First-principles data

PET-MAD-S 1.6 (machine-learned potential) run on TiMoN (No. 129), (100) surface, thickness t = 4.6 Å finished: surface energy = 3.26 J/m²
HSE run on WNiAl (Cmmm), (100) surface, 8.1 Å film (remark: doubtful: it includes the strain energy of another functional's geometry) finished: surface energy = 2.46 J/m²
HSE12s run on Hf₂VC₃ (No. 139), (110) surface, thickness t = 9.0 Å (remark: doubtful: it includes the strain energy of another functional's geometry) finished: surface energy = 1.32 J/m²
HSE run on Fe₅Co₃PtNi (No. 99), (110) surface, thickness t = 7.7 Å (remark: doubtful: it includes the strain energy of another functional's geometry) finished: surface energy = 2.25 J/m²
HSEsol run on Hf3NiGe2 (Pnma), (100) surface, 15.9 Å film (remark: doubtful: it includes the strain energy of another functional's geometry) finished: surface energy = 2.09 J/m²
HSE run on Sc₄InSnC₂ (No. 187), (112̄0) surface, thickness t = 8.3 Å (remark: doubtful: it includes the strain energy of another functional's geometry) finished: surface energy = 1.58 J/m²
GGA-PBEsol run on V₄CrMn₃ (No. 123), (110) surface, thickness t = 4.0 Å finished: surface energy = 3.31 J/m²
HSE run on Sc₃HfSn₂C₂ (No. 156), (112̄0) surface, thickness t = 6.7 Å (remark: doubtful: it includes the strain energy of another functional's geometry) finished: surface energy = 1.76 J/m²
r2SCAN+SOC run on Mg₂HgSe₃ (No. 9), (010) surface, thickness t = 12.7 Å (remark: doubtful: it includes the strain energy of another functional's geometry) finished: surface energy = 0.37 J/m²
HSE run on MgCd₂Se₃ (No. 164), (101̄0) surface, thickness t = 3.4 Å finished: surface energy = 0.37 J/m²
TM run on SrHfPd₂ (No. 123), (110) surface, thickness t = 9.6 Å (remark: doubtful: it includes the strain energy of another functional's geometry) finished: surface energy = 1.09 J/m²
PET-OMat-S (machine-learned potential) run on DyMn2Ge2 (I4/mmm), (100) surface, 3.9 Å film finished: surface energy = 1.56 J/m²